Computed values

Calculations on rhombohedral TaNb2WP4 (R3m) with PET-OMAD-S (machine-learned potential) yield a cell volume per atom of 15.9 Å3/atom.
Calculations on monoclinic Ta5TiC3Si3 (Cm) with r2SCAN meta-GGA (remark: doubtful: it includes the strain energy of another functional's geometry) yield a ΔH_f of -0.45 eV per atom.